Calculated properties

Q: What does DFT-PBEsol give for tetragonal Ca1 O6 Pb1 Sr1 Ti1 in I-4 (-2.25% biaxial strain in the (001) plane, other dimensions held)?
A: The nearest-neighbor distance averaged over all atoms is 2.053 angstrom, the smallest first-neighbour distance of titanium is 1.919 angstrom and the d_max from Ti to its first coordination shell is 1.948 angstrom.

Task: estimate the DFT-PBEsol result for K2Se3 in Pnma (on the lattice of K2Te3).
Answer: nearest-neighbor distance averaged over all atoms 2.818 angstrom and mean first-shell distance at the Se site 2.421 angstrom

Task: estimate the DFT (r2SCAN) result for orthorhombic Ag-Cu-Sn compound Ag11CuSn4 in Fmm2 (+3% biaxial strain in the (010) plane, other dimensions held).
Answer: nearest-neighbor distance averaged over all atoms 2.941 angstrom, smallest first-neighbour distance of silver 2.891 angstrom and d_max from Ag to its first coordination shell 3.193 angstrom

Q: What does DFT-PBEsol give for trigonal scandium aluminum nitride (ScAl2N3) in P3m1 (on the lattice of GaAl2N3)?
A: The nearest-neighbor distance averaged over all atoms is 1.870 angstrom and the mean Sc-site bond distance (CN = 4) is 1.993 angstrom.

Q: What does DFT (r2SCAN) give for cubic cadmium lithium germanide (Cd2LiGe) in F-43m (remark: doubtful)?
A: The nearest-neighbor distance averaged over all atoms is 2.937 angstrom, the cell parameter a is 6.782 angstrom and the mean Cd-site bond distance (CN = 8) is 2.937 angstrom.

Task: estimate the DFT-PBE result for rhombohedral ordered Hf0.5Ti0.5O2 in R-3m (on the lattice of HfZrO4).
Answer: nearest-neighbor distance averaged over all atoms 2.179 angstrom and mean Ti-site bond distance (CN = 8) 2.182 angstrom

Q: What does DFT-PBE give for monoclinic Au-Cu compound Au7Cu3 in C2 (+3% biaxial strain in the (100) plane, other dimensions held)?
A: The nearest-neighbor distance averaged over all atoms is 2.796 angstrom, the smallest first-neighbour distance of copper is 2.758 angstrom and the d_max from Cu to its first coordination shell is 3.052 angstrom.

Q: What does DFT (r2SCAN) give for trigonal C5 Si4 Ta1 in P3m1 (+1.5% biaxial strain in the (0001) plane, other dimensions held)?
A: The nearest-neighbor distance averaged over all atoms is 1.930 angstrom, the smallest first-neighbour distance of tantalum is 2.044 angstrom and the d_max from Ta to its first coordination shell is 2.165 angstrom.

Q: What does DFT (r2SCAN) give for orthorhombic scandium niobium silicide (ScNbSi) in Fmmm (+1.5% shear strain between [001] and [010])?
A: The nearest-neighbor distance averaged over all atoms is 2.682 angstrom, the smallest first-neighbour distance of niobium is 2.697 angstrom and the d_max from Nb to its first coordination shell is 3.547 angstrom.

Task: estimate the DFT-PBE result for orthorhombic lithium iron niobium oxide (LiFeNbO4) in Imma (+3% shear strain between [100] and [010]).
Answer: nearest-neighbor distance averaged over all atoms 2.019 angstrom, smallest first-neighbour distance of oxygen 1.991 angstrom and d_max from O to its first coordination shell 2.212 angstrom

Task: estimate the DFT-PBE result for tetragonal cesium tin cadmium iodide (Cs2SnCdI6) in P4/m (on the lattice of Cs2SnGeI6).
Answer: nearest-neighbor distance averaged over all atoms 3.239 angstrom and mean Cd-site bond distance (CN = 6) 3.048 angstrom

Task: estimate the DFT (r2SCAN) result for a nanosheet of hafnium telluride (HfTe5) (-1.5% biaxial strain in its plane).
Answer: nearest-neighbor distance averaged over all atoms 2.887 angstrom, separation of the outermost nuclei along the surface normal 5.345 angstrom, smallest first-neighbour distance of hafnium 2.940 angstrom and d_max from Hf to its first coordination shell 2.982 angstrom

Q: What does rev-vdW-DF2 give for GeS in Cmcm (on the lattice of SnS)?
A: The nearest-neighbor distance averaged over all atoms is 2.352 angstrom and the mean Ge-site bond distance (CN = 5) is 2.786 angstrom.

Q: What does DFT-PBEsol give for tetragonal barium calcium titanium oxide (BaCaTiO4) in I4mm (on the lattice of BaSrTiO4)?
A: The nearest-neighbor distance averaged over all atoms is 2.127 angstrom and the mean Ca-site bond distance (CN = 9) is 2.679 angstrom.

Task: estimate the DFT-PBEsol result for Co3V4Sn4 in P3m1 (on the lattice of Co3Ni4Sn4).
Answer: nearest-neighbor distance averaged over all atoms 2.484 angstrom and mean first-shell distance at the V site 2.716 angstrom

Q: What does DFT (r2SCAN) give for TaNbC in P3m1 (+4.5% biaxial strain in the (10-10) plane, other dimensions held)?
A: The nearest-neighbor distance averaged over all atoms is 2.202 angstrom, the smallest first-neighbour distance of niobium is 2.215 angstrom and the d_max from Nb to its first coordination shell is 2.270 angstrom.

Q: What does DFT-PBEsol give for trigonal ordered Hg0.5Cd0.5S0.5Te0.5 in P3m1 (on the lattice of HgZnSTe)?
A: The nearest-neighbor distance averaged over all atoms is 2.525 angstrom and the mean Cd-site bond distance (CN = 4) is 2.546 angstrom.

Task: estimate the DFT-PBE result for CuPt-type GaAs0.5Sb0.5 (-3% uniaxial strain along [1-100], other dimensions held).
Answer: nearest-neighbor distance averaged over all atoms 2.515 angstrom, smallest first-neighbour distance of gallium 2.475 angstrom and d_max from Ga to its first coordination shell 2.675 angstrom

Q: What does DFT (r2SCAN) give for A15 Ti3Ir in Pm-3n (-3% biaxial strain in the (111) plane, other dimensions held)?
A: The nearest-neighbor distance averaged over all atoms is 2.511 angstrom, the smallest first-neighbour distance of titanium is 2.452 angstrom and the d_max from Ti to its first coordination shell is 3.043 angstrom.

Task: estimate the DFT-PBEsol result for cubic cesium indium scandium hydride (Cs2InScH6) in Fm-3m (on the lattice of Cs2InAlH6).
Answer: nearest-neighbor distance averaged over all atoms 2.236 angstrom and mean Sc-site bond distance (CN = 6) 1.986 angstrom

Q: What does DFT (r2SCAN) give for KO3Cl in Pnma (+6.75% shear strain between [001] and [100])?
A: The nearest-neighbor distance averaged over all atoms is 1.748 angstrom, the smallest first-neighbour distance of chlorine is 1.488 angstrom and the d_max from Cl to its first coordination shell is 1.490 angstrom.

Task: estimate the DFT-PBEsol result for tetragonal Hf-Ag compound Hf2Ag in I4/mmm (+3% biaxial strain in the (001) plane, other dimensions held).
Answer: nearest-neighbor distance averaged over all atoms 3.027 angstrom, smallest first-neighbour distance of silver 3.027 angstrom and d_max from Ag to its first coordination shell 3.273 angstrom

Task: estimate the DFT (r2SCAN) result for trigonal As1 In6 Sb5 in P3m1 (+3% biaxial strain in the (0001) plane, other dimensions held).
Answer: nearest-neighbor distance averaged over all atoms 2.835 angstrom, smallest first-neighbour distance of antimony 2.867 angstrom and d_max from Sb to its first coordination shell 2.885 angstrom

Q: What does DFT-PBEsol give for tetragonal zinc copper phosphide (ZnCu2P2) in I4/mmm (on the lattice of LiCu2P2)?
A: The nearest-neighbor distance averaged over all atoms is 2.369 angstrom and the mean Zn-site bond distance (CN = 16) is 2.982 angstrom.